Simulation summary

Mg5Ga4Al in P4/mmm by r2SCAN => volume 18 Å³/atom
MnPt2Te6 in C2/m by r2SCAN+rVV10 => electrons per atom (filled shells, Te 5p) 4.2, band centre from the Fermi level (filled shells, Te 5p) -3.24 eV
K2Ni2HfSe4 in P-1 by r2SCAN => energy above hull 43 meV/atom, cohesive energy 4.14 eV/atom, density 5.59 g/cm³, formation energy with spin-orbit coupling -1.088 eV/atom
V2WFe in P4/mmm by r2SCAN => magnetisation 0.14 T, spin polarisation at Fermi level 30 %
BaMg4Zn in Pmma by r2SCAN => unscreened plasma energy of free electrons 3.65 eV, least unscreened plasma energy over polarisations 2.27 eV, lowest plasmon 9.61 eV, plasmonic quality −ε1/ε2 at 633 nm 0.57, sunlight absorbed by an opaque piece 32 %, daylight through a 10 nm film 21 %
NaMgCoH6 in F-43m by r2SCAN => calculated band gap 2.7 eV
Sr2Rh4PtB4 in Fmmm by r2SCAN => interband ε2 (0.5 eV) 20, interband ε2 (0.75 eV) 27, interband ε2 (1 eV) 23, interband ε2 (1.25 eV) 24, interband ε2 (1.5 eV) 36, interband ε2 (2 eV) 17
Sr5Cd4In in P4/mmm by r2SCAN => interband ε2 (0.5 eV) 67, interband ε2 (0.75 eV) 27, interband ε2 (1 eV) 13, interband ε2 (1.25 eV) 9.4, interband ε2 (1.5 eV) 8.6, interband ε2 (2 eV) 12